{"compound": "non-crystalline In–Ga–Zn oxide with [In]:[Ga]:[Zn] = 1:3:2", "system": "O atom (bonded to 1 In, 2 Ga and 1 Zn; to 1 In, 1 Ga and 1 Zn without the defect; 2.65 Å from the defect) at interstitial H (charge -1; as H on metal; nearest metals Zn at 1.7 Å, Zn at 1.7 Å, Ga at 2.6 Å, Ga at 3.0 Å and Zn at 3.6 Å)", "method": "HSE06 on r²SCAN geometries", "remark": "such values missed their lab check; a learned potential made the glass; usually not the lowest form at this charge", "¹⁷O quadrupolar coupling constant C_Q [MHz]": 2.55}